Calculated properties

ordered PbSnSTe<sub>0.75</sub>Se<sub>0.25</sub> in #160; PET-OMat-S (machine-learned potential); elastic constant C44: 26.09 GPa; highest zone-centre vibration of the computed cell: 171.8 cm⁻¹; energy of mixing from PbSnSSe and PbSnSTe in the R3m structure: 3.638 meV/atom; Poisson's ratio (Hill average): 0.279; longitudinal speed of sound in a polycrystal: 2.930 km/s; transverse speed of sound in a polycrystal: 1.623 km/s
In5PAs4 in R3m; PET-MAD-S 1.6 (machine-learned potential); elastic constant C44: 21.40 GPa; Poisson's ratio (Hill average): 0.311; Vickers hardness (empirical estimate): 3.734 GPa; longitudinal speed of sound in a polycrystal: 4.092 km/s; transverse speed of sound in a polycrystal: 2.141 km/s; elastic Debye temperature: 235.2 K
ordered InP<sub>0.75</sub>Sb<sub>0.25</sub> in #121; GFN1-xTB (tight binding); elastic constant C44: 23.01 GPa; Poisson's ratio (Hill average): 0.367; Vickers hardness (empirical estimate): 2.771 GPa; longitudinal speed of sound in a polycrystal: 4.194 km/s; transverse speed of sound in a polycrystal: 1.921 km/s; elastic Debye temperature: 211.9 K
HfMoC in #156; PET-OMat-S (machine-learned potential); elastic constant C44: 66.92 GPa
InGa<sub>2</sub>As<sub>2</sub>Sb in #156; PET-OMAD-S (machine-learned potential); elastic constant C44: 24.93 GPa
ScBiAlGaO<sub>6</sub> in #146; MACE-MPA-0 (machine-learned potential); elastic constant C44: 61.29 GPa; highest zone-centre vibration of the computed cell: 661.0 cm⁻¹; energy of mixing from ScBiAl2O6 and ScBiGa2O6 in the R3 structure: 8.497 meV/atom; Poisson's ratio (Hill average): 0.291; longitudinal speed of sound in a polycrystal: 5.918 km/s; transverse speed of sound in a polycrystal: 3.210 km/s
TaWCo4 in P-6m2; PET-OMat-S (machine-learned potential); elastic constant C44: 79.61 GPa; Poisson's ratio (Hill average): 0.300
InGaAlAs3 in P3m1; revPBE (remark: doubtful); elastic constant C44: 28.15 GPa; Poisson's ratio (Hill average): 0.260; Vickers hardness (empirical estimate): 4.622 GPa; longitudinal speed of sound in a polycrystal: 4.557 km/s; transverse speed of sound in a polycrystal: 2.596 km/s; elastic Debye temperature: 287.8 K
Sn<sub>2</sub>Si<sub>4</sub>C<sub>3</sub>Ge<sub>3</sub> in #156; PET-OMAD-S (machine-learned potential); elastic constant C44: 43.02 GPa; Poisson's ratio (Hill average): 0.277; Vickers hardness (empirical estimate): 8.042 GPa
YFeNi3Pt in P-6m2; SevenNet-0 (machine-learned potential); elastic constant C44: 47.06 GPa; highest zone-centre vibration of the computed cell: 288.9 cm⁻¹; Poisson's ratio (Hill average): 0.348; longitudinal speed of sound in a polycrystal: 4.796 km/s; transverse speed of sound in a polycrystal: 2.313 km/s; elastic Debye temperature: 314.7 K
ordered InAs<sub>0.2</sub>Sb<sub>0.8</sub> in #160; MACE-MPA-0 (machine-learned potential); elastic constant C44: 14.87 GPa
LiInAg6O4 in R-3m; MACE-MPA-0 (machine-learned potential); elastic constant C44: 3.08 GPa; highest zone-centre vibration of the computed cell: 568.3 cm⁻¹
Rh2CoNiTi4 in P4/mmm; PET-OMat-S (machine-learned potential); elastic constant C44: 54.22 GPa; highest zone-centre vibration of the computed cell: 311.0 cm⁻¹; Poisson's ratio (Hill average): 0.425
ordered Cd<sub>0.8</sub>Hg<sub>0.2</sub>S in #119; PET-OMAD-S (machine-learned potential); elastic constant C44: 24.43 GPa; Poisson's ratio (Hill average): 0.376; longitudinal speed of sound in a polycrystal: 3.879 km/s; transverse speed of sound in a polycrystal: 1.729 km/s; elastic Debye temperature: 199.0 K
W<sub>2</sub>Ti<sub>2</sub>C<sub>3</sub>Si in #164; PET-OMAD-S (machine-learned potential); elastic constant C44: 184.2 GPa; Poisson's ratio (Hill average): 0.264
TaSiC<sub>2</sub> in #186; SevenNet-l3i5 (machine-learned potential); elastic constant C44: 50.26 GPa
BiSbScFeO<sub>6</sub> in #146; SevenNet-0 (machine-learned potential); elastic constant C44: 24.36 GPa; highest zone-centre vibration of the computed cell: 617.9 cm⁻¹; energy of mixing from Bi2ScFeO6 and Sb2ScFeO6 in the R3 structure: 0.037 meV/atom; Poisson's ratio (Hill average): 0.253; longitudinal speed of sound in a polycrystal: 3.814 km/s; transverse speed of sound in a polycrystal: 2.193 km/s
ordered In<sub>0.2</sub>Ga<sub>0.8</sub>As<sub>0.8</sub>P<sub>0.2</sub> in #82; GFN1-xTB (tight binding); elastic constant C44: 36.78 GPa; highest zone-centre vibration of the computed cell: 321.7 cm⁻¹; energy of mixing from InGa4As5 and InGa4P5 in the I-4 structure: -9.020 meV/atom; Poisson's ratio (Hill average): 0.298; Vickers hardness (empirical estimate): 4.388 GPa; longitudinal speed of sound in a polycrystal: 4.480 km/s
ordered YSc<sub>0.5</sub>In<sub>0.5</sub>N<sub>2</sub> in #166; PET-OMAD-S (machine-learned potential); elastic constant C44: 88.37 GPa; Poisson's ratio (Hill average): 0.248; longitudinal speed of sound in a polycrystal: 6.953 km/s; transverse speed of sound in a polycrystal: 4.023 km/s; elastic Debye temperature: 564.9 K
Ge4TeS3 in R3m; MACE-MPA-0 (machine-learned potential); elastic constant C44: 5.73 GPa; highest zone-centre vibration of the computed cell: 268.5 cm⁻¹; Poisson's ratio (Hill average): 0.288; longitudinal speed of sound in a polycrystal: 2.545 km/s; transverse speed of sound in a polycrystal: 1.389 km/s; elastic Debye temperature: 156.8 K
ZnCdHfGeO<sub>6</sub> in #146; MACE-MPA-0+D3(BJ) (machine-learned potential); elastic constant C44: 85.01 GPa; highest zone-centre vibration of the computed cell: 744.2 cm⁻¹; energy of mixing from Zn2HfGeO6 and Cd2HfGeO6 in the R3 structure: 19.17 meV/atom; Poisson's ratio (Hill average): 0.295; longitudinal speed of sound in a polycrystal: 6.265 km/s; transverse speed of sound in a polycrystal: 3.378 km/s
MgZnGe2O6 in R3; SevenNet-0 (machine-learned potential); elastic constant C44: 43.11 GPa; Poisson's ratio (Hill average): 0.323; longitudinal speed of sound in a polycrystal: 6.843 km/s; transverse speed of sound in a polycrystal: 3.501 km/s; elastic Debye temperature: 538.0 K
ScInGaAlSe<sub>6</sub> in #146; PET-OMAD-S (machine-learned potential); elastic constant C44: 19.81 GPa; highest zone-centre vibration of the computed cell: 280.9 cm⁻¹; energy of mixing from In2GaAlSe6 and Sc2GaAlSe6 in the R3 structure: 2.581 meV/atom; Poisson's ratio (Hill average): 0.351; longitudinal speed of sound in a polycrystal: 4.339 km/s; transverse speed of sound in a polycrystal: 2.078 km/s
Ti<sub>2</sub>TaW<sub>3</sub> in #156; EAM (force field); elastic constant C44: 68.74 GPa; Poisson's ratio (Hill average): 0.298; longitudinal speed of sound in a polycrystal: 4.698 km/s; transverse speed of sound in a polycrystal: 2.518 km/s; elastic Debye temperature: 326.1 K